Computed values

formula & system & functional & energy of mixing from WMoO4 and WReO4 as such sheets [meV/atom] \\
\hline
W2ReMoO8 & nanosheet & MACE-MPA-0 (machine-learned potential) & -0.139 \\